DFT results

Task: estimate the r2SCAN result for TaTcRuSi [F-43m].
Answer: enthalpy of formation -0.66 eV atom⁻¹

Task: estimate the r2SCAN result for PdLa4Si3 [No. 25].
Answer: enthalpy of formation -0.78 eV atom⁻¹

Q: What does r2SCAN give for Pd7ZrGe2 [No. 139]?
A: The enthalpy of formation is -0.63 eV atom⁻¹.

Q: What does r2SCAN+rVV10 give for PbK6Br8 [No. 148]?
A: The enthalpy of formation is -1.77 eV atom⁻¹.

Q: What does r2SCAN give for Sn4Ir3MgLa2 [No. 115]?
A: The enthalpy of formation is -0.65 eV atom⁻¹.

Q: What does r2SCAN+rVV10 give for RbNaLiBi [R3m]?
A: The enthalpy of formation is -0.50 eV atom⁻¹.

Q: What does r2SCAN give for Zn2Ni5 [No. 66]?
A: The enthalpy of formation is -0.04 eV atom⁻¹.

Q: What does r2SCAN give for NaSi2N3 [No. 36]?
A: The enthalpy of formation is -1.22 eV atom⁻¹.